Computed values

crystal  theory  ideal work of separation [J m⁻²]
SiO2(0.4 nm)/HfO2(2.9 nm)/TiN heterostructure whose capping plane contains 1 aluminum and 1 yttrium atoms and whose contact plane contains 1 platinum and 1 ruthenium atoms  PBEsol rigid separation  7.25